formula, symmetry, system, theory, remark, result
L12 TiPt3, -, "Al atom occupying a Pt lattice site, sublattice concentration 1/24", DFT-PBEsol, -, density of states N(E) averaged over approximately E_F ± 0.4 eV 0.898 states/eV per atom
rhombohedral cadmium bromide (CdBr2), R-3m, "ultrathin sheet, 1-layer", MVS, -, E_vac − E_CBM 3.27 eV
Ba2GeO4, I4/mmm, "(001) surface, 12.9 Å film", DFT (LDA), -, E_vac − E_CBM 1.16 eV
Ti2VO4, Fdd2, -, DFT-r2SCAN, doubtful, aggregate compressional wave velocity V_P 7.902 km s⁻¹; transverse wave speed c_T in a polycrystalline solid 3.993 km s⁻¹; Debye temperature from elastic constants 614.5 K
tetragonal TiPd2, I4/mmm, -, BEEF-vdW, -, density of states N(E) averaged over approximately E_F ± 0.2 eV 0.675 states/eV per atom; average band velocity magnitude at E_F 3.245 10⁵ m/s
trigonal Ti9Al3CN2, P-3m1, -, PET-OMat-S (machine-learned potential), -, average volume per atom 14.2 Å³ per atom
monoclinic CSi7(100) slab, C2/m, 3.7-Å-thick slab, vdW-DF-cx, doubtful: it includes the strain energy of another functional's geometry, surface energy γ 0.68 J/m2
cubic ZrMnZn4, F-43m, "neutral O in an interstitial position, 24-atom simulation cell, with respect to the elemental phases", DFT-PBEsol, -, ΔE_f -1.97 eV